Simulation summary

| Crystal | Space group | Case | Functional | Remark | Result |
|---|---|---|---|---|---|
| NiCu3In2 | P-3m1 | +2.4% biaxial strain in the (10-10) plane, other dimensions held | DFT-r2SCAN | - | density of electronic states g(E) within roughly 0.2 eV on either side of the Fermi level 0.302 states/eV per atom; strain energy Es 13.56 meV per atom; average of the two in-plane principal stresses (tension taken as positive) 5.981 GPa |
| HfAu4Zn3 | P4/mmm | - | DFT-r2SCAN | - | density of electronic states g(E) within roughly 0.2 eV on either side of the Fermi level 0.402 states/eV per atom |
| Hf2S | P6_3/mmc | +2.4% uniaxial strain along [11-20] | optPBE-vdW | - | density of electronic states g(E) within roughly 0.2 eV on either side of the Fermi level 0.463 states/eV per atom; strain energy Es 4.828 meV per atom; axial stress under uniaxial loading (tensile positive) 3.194 GPa |
| ordered TaTiGe0.5Si0.5 | P4mm | +0.75% shear strain between [110] and [001] | DFT-PBEsol | - | density of electronic states g(E) within roughly 0.2 eV on either side of the Fermi level 0.561 states/eV per atom; strain energy Es 0.222 meV per atom; tangential stress 0.614 GPa |
| Pd2CuSn | I4/mmm | -4.5% biaxial strain in the (010) plane, other dimensions held | DFT-HSE06 | - | density of electronic states g(E) within roughly 0.2 eV on either side of the Fermi level 0.272 states/eV per atom; mean carrier speed at the Fermi energy 10.79 10⁵ m/s; average of the two in-plane principal stresses (tension taken as positive) -19.29 GPa |
| In2N | R-3m | on the lattice of Sc2N | HSEsol | - | density of electronic states g(E) within roughly 0.2 eV on either side of the Fermi level 0.228 states/eV per atom |
| Hf2TiC2 | R-3m | - | DFT-PBEsol | - | density of electronic states g(E) within roughly 0.2 eV on either side of the Fermi level 0.412 states/eV per atom; GH 92.72 GPa; polycrystalline Young's modulus (Hill) 234.8 GPa; elastic tensor component C11 383.2 GPa; elastic tensor component C12 86.21 GPa; elastic tensor component C13 63.27 GPa |
| MgSn4Se5 | R-3m | +0.5% biaxial strain in the (0001) plane | DFT-r2SCAN | - | density of electronic states g(E) within roughly 0.2 eV on either side of the Fermi level 0.018 states/eV per atom; strain energy Es 0.325 meV per atom; average of the two in-plane principal stresses (tension taken as positive) 0.411 GPa |
| PtAu4 | I4/m | +1.5% biaxial strain in the (100) plane, other dimensions held | DFT-PBEsol | - | density of electronic states g(E) within roughly 0.2 eV on either side of the Fermi level 0.338 states/eV per atom; strain energy Es 8.998 meV per atom; average of the two in-plane principal stresses (tension taken as positive) 5.522 GPa |
| Ag3Cu | I4/mmm | on the lattice of Pd3Cu | DFT (LDA) | - | density of electronic states g(E) within roughly 0.2 eV on either side of the Fermi level 0.248 states/eV per atom; mean carrier speed at the Fermi energy 13.07 10⁵ m/s |
| TiFe5 | F-43m | at 5 GPa | r2SCAN+rVV10 | doubtful | density of electronic states g(E) within roughly 0.2 eV on either side of the Fermi level 0.404 states/eV per atom; spin polarisation in the vicinity of the Fermi level -38.82 %; largest atomic spin magnetic moment 3.090 μ_B |
| YNiHgSi2 | I-4m2 | - | SOGGA | - | density of electronic states g(E) within roughly 0.2 eV on either side of the Fermi level 0.240 states/eV per atom |